Ce2Ru2In3 in Pnma | r²SCAN | Ce 5d partial density of states at the Fermi level per eV per Ce atom 0.37 | Ce 4f partial density of states at the Fermi level per eV per Ce atom 0.36 | Ru 4d partial density of states at the Fermi level per eV per Ru atom 0.39 | In 5s partial density of states at the Fermi level per eV per In atom 0.027 | In 5p partial density of states at the Fermi level per eV per In atom 0.28
Zr6IrPd5 in Immm | r²SCAN | Zr 4d partial density of states at the Fermi level per eV per Zr atom 1.27 | Ir 5d partial density of states at the Fermi level per eV per Ir atom 0.32 | Pd 4d partial density of states at the Fermi level per eV per Pd atom 0.30
Sc4PdTe in Pnma | r²SCAN | Sc 3d partial density of states at the Fermi level per eV per Sc atom 0.94 | Pd 4d partial density of states at the Fermi level per eV per Pd atom 0.14 | Te 5s partial density of states at the Fermi level per eV per Te atom 0.007 | Te 5p partial density of states at the Fermi level per eV per Te atom 0.039
Nb8Ge in Fmmm | r²SCAN | Nb 4d partial density of states at the Fermi level per eV per Nb atom 0.79 | Ge 4s partial density of states at the Fermi level per eV per Ge atom 0.036 | Ge 4p partial density of states at the Fermi level per eV per Ge atom 0.22